Mg4YAu5 [P4/mmm, #123], point defect Zn_{Au} (site 1 of 3), 1 out of 20 / PET-OMat-S (machine-learned potential) / energy of substitution 0.96 eV
Mg11MnB4N12 [Cm, #8], two dopants in close proximity / r2SCAN+rVV10 (remark: doubtful: the reference from which the result counts may be unsound) / pair binding energy (negative = bound) -0.680 eV
strontium hexafluorotitanate [Fm-3m, #225], point defect In_{Ti}, 1 out of 4 / r²SCAN / M_tot per cell 0.997 μ_B / largest on-site spin moment 0.114 μ_B
Ti2GaGe3, (010) slab, thickness ≈ 11 Å, indices referred to the ordered cell, Hf substituted for the outermost Ti / PBEsol / vacuum work function 4.55 eV
Ti2CuH2 [I4/mmm, #139], (100) slab, film 4.7 angstroms in thickness / HSEsol (remark: doubtful: it includes the strain energy of another functional's geometry) / specific surface energy 2.13 J m-2
CaNiRuGe2 [I-4m2, #119], point defect Cu_{Ru}, 1 out of 5 / r²SCAN / lattice constant a 4.054 Å / lattice constant c 10.38 Å / average distance from the dopant site to its 4 nearest neighbors 2.379 Å / relative change in volume per atom -0.327 %
Ca2IrAgC [P4/mmm, #123], point defect Pb_{Ag}, 1 out of 6 / r2SCAN+SOC / density of states within about 0.4 eV of the Fermi energy 0.352 states/eV per atom
HfTiMoCu [P4mm, #99] / r²SCAN / density of states within about 0.4 eV of the Fermi energy 0.875 states/eV per atom
LaRhP [I41md, #109] / PBEsol / formation energy -1.29 eV per atom
YNbSi [P4/nmm], (100) surface, 5.9 Å film / HSE06 / density of states within about 0.2 eV of the Fermi energy 0.905 states/eV per atom
ZrAgSn2 [P4/mmm] / HSE06 / calculated energy gap 0.00 eV
Hf2Zr2S5O [Cm] / r²SCAN / crystallographic density D_x 6.335 g/cm^3 / average nearest-neighbour interatomic distance 2.380 Å / lattice constant a 6.088 Å / cell length b 10.52 Å / lattice constant c 6.063 Å / β angle of the conventional unit cell 105.0 degrees
BaLa2Se3 [P-3m1, #164], neutral point defect V_{Se} (next to 3 Ba and 3 La), 24 atoms per supercell / SG4 / density of states within about 0.4 eV of the Fermi energy 0.546 states/eV per atom
YTlGeBr6, (11-20) slab, thickness ≈ 14 Å, indices referred to the ordered cell, Cl substituted for the outermost Br / PBEsol / E_vac − E_VBM 6.38 eV
Pd8AuIn2 [Immm, #71], (001) slab, film 6.0 angstroms in thickness / PBEsol / vacuum work function 4.80 eV
Sr3Ru4Sn4 [I-42m, #121] / HSE06 / density of states within about 0.4 eV of the Fermi energy 0.510 states/eV per atom
Ni3Cu [R-3m, #166] / PBEsol / volume per atom 10.6 Å³/atom
BSiGeP [P-4] / MS2 (remark: doubtful: it includes the strain energy of another functional's geometry) / formation energy -0.09 eV per atom
ordered ZnS0.8Se0.2 [I-4m2, #119], (100) slab, film 7.7 angstroms in thickness / MACE-MPA-0 (machine-learned potential) / specific surface energy 0.40 J m-2
Ti2Bi [I4/mmm, #139], (100) slab, film 6.1 angstroms in thickness / LDA / calculated energy gap 0.00 eV
silicon monotelluride [P-3m1, #164] / r²SCAN (remark: doubtful) / density of states within about 0.4 eV of the Fermi energy 0.151 states/eV per atom
Ca2SCl2 [R-3m, #166] / HSE06+D3 / calculated energy gap 4.91 eV
Ti2NbPt3 [Imma, #74], (001) slab, film 17.7 angstroms in thickness / PBEsol / density of states within about 0.2 eV of the Fermi energy 0.980 states/eV per atom / largest on-site spin moment 0.016 μ_B
MoRu2 [C2/m, #12], (110) slab, film 7.8 angstroms in thickness / PBEsol / density of states within about 0.2 eV of the Fermi energy 1.030 states/eV per atom